Co3Pt3Ni2 in Fmmm; HSE06; density of states within about 0.4 eV of the Fermi level: 0.242 states/eV per atom; spin polarisation near the Fermi level: -14.71 %; largest spin moment on one atom: 2.372 μB
CuZn3Te4 in P-43m; LDA; density of states within about 0.4 eV of the Fermi level: 0.420 states/eV per atom